DFT results

| Compound | System | Method | Wiberg bond order between scandium and the coordinated carboxyl oxygen | Wiberg bond order from Sc to the ligand's alcohol OH | Lowest Sc–O(H2O) WBI | Greatest Sc–O_w Wiberg index among the water ligands |
|---|---|---|---|---|---|---|
| [Sc(C4H5O6)(H2O)6]2+ (solvent: water) | dodecahedral, singlet, ligand bound by 1 alcohol OH and 1 carboxyl O, protonated at alcohol O, carboxyl O and coordinated alcohol O; ligand, in any protonation state: L-tartrate | ωB97M-V/SMD//B3LYP-D4 with no outer waters | 0.46 | 0.29 | 0.27 | 0.33 |